[PBE+D3(BJ)] Bi2PbSb2Te7 in No. 156: lattice constant a = 4.367 Å, lattice constant c = 23.54 Å
[PET-OMat-S (machine-learned potential)] diplatinum silicide (Pt2Si) in No. 189, (10-10) slab, 16.9 Å thick: surface energy = 1.40 J/m2
[DFT (PBE)] MoN4NbTi2 in No. 156: lattice constant a = 2.898 Å, lattice constant c = 11.18 Å
[DFT (LDA)] defect chalcopyrite zinc aluminum selenide, neutral Al vacancy (site 1 of 2), 35-atom supercell: net spin moment of the cell = 1 μB, largest spin moment on one atom = 0.447 μB
[DFT (r2SCAN)] B27 iron monoboride, (010) slab, 5.9 Å thick (remark: doubtful): work function = 4.86 eV; vs experimental value: FeB (Pnma): work function = 3.6 eV
[revTPSS] rock-salt AgBr in Fm-3m, neutral Br vacancy, 32-atom cell, Ag-rich (remark: doubtful: it includes the strain energy of another functional's geometry): defect formation energy = 0.74 eV
[DFT (LDA)] Hf3N4Ti in No. 221: density of states within about 0.4 eV of the Fermi level = 0.357 states/eV per atom
[PBE+D3(BJ)] WSTe in R3m: energy of formation = -0.45 eV/atom
[hybrid DFT (HSE06)] AlAs2In2Sb in No. 44, (010) slab, 6.5 Å thick: ionization energy = 5.03 eV
[GFN1-xTB (tight binding)] ZrTiS4 in P21212: volume = 19.7 Å³/atom
[DFT (PBE)] C5NbTa4 in No. 12, N-on-C substitution (next to 6 Ta), on 1 of 15 sublattice sites: lattice constant a = 10.51 Å, lattice constant b = 3.165 Å, lattice constant c = 7.757 Å, mean distance from the doped site to its 6 nearest neighbours = 2.297 Å, change in volume per atom = -0.146 %
[PBEsol+D3] Cd4SSeTe2 in No. 25: mean electron mass = 0.05 m_e
[DFT (PBE)] platinum dibismuthide (PtBi2) in No. 139, (100) slab, 8.5 Å thick: work function = 4.39 eV
[DFT (PBE)] tungsten dinitride (WN2) in No. 187, (11-20) slab, 5.8 Å thick: calculated band gap = 0.00 eV
[PBE+D3(BJ)] GeO8Si3 in No. 71, (010) slab, 9.0 Å thick: ionization energy = 7.71 eV
[DFT (PBEsol)] HfNi2Si2 in I4/mmm: density of states within about 0.2 eV of the Fermi level = 0.528 states/eV per atom
[DFT (PBE)] CdMgTe2 in No. 156, Sb-on-Te substitution (next to 1 Cd and 3 Mg), on 1 of 18 sublattice sites (remark: doubtful: the moment doesn't fit the electron count, so bands are partly filled on this k-mesh): net spin moment of the cell = 0.514 μB, largest spin moment on one atom = 0.101 μB
[DFT (PBEsol)] Ti2WMoSi4 in Pmm2: density of states within about 0.4 eV of the Fermi level = 0.447 states/eV per atom
[r2SCAN+rVV10] LiAg in P4/mmm (remark: doubtful): density of states within about 0.4 eV of the Fermi level = 0.252 states/eV per atom
[DFT (PBE)] SnPt2Se6 in C2/m, sheet, 2 layers: electron affinity = 4.58 eV
[DFT (PBE)] Pt2Si3 in No. 194, (0001) slab, 18.2 Å thick: density of states within about 0.2 eV of the Fermi level = 0.327 states/eV per atom
[HSE06@PBE] dibarium stannate (Ba2SnO4) in No. 139, Ge-on-Sn substitution, on 1 of 5 sublattice sites: calculated widest gap near the Fermi level = 3.836 eV, calculated gap between filled and empty levels = 3.836 eV
[DFT (PBEsol)] CoGeNiSi in No. 25, (110) slab, 6.7 Å thick: work function = 4.78 eV
[DFT (r2SCAN)] Cd4Hg2S3Se3 in No. 1, neutral Cd vacancy (site 4 of 4), 24-atom supercell: mean outward shift of the defect site's first shell of neighbours = -0.163 Å, largest shift of a host atom = 0.221 Å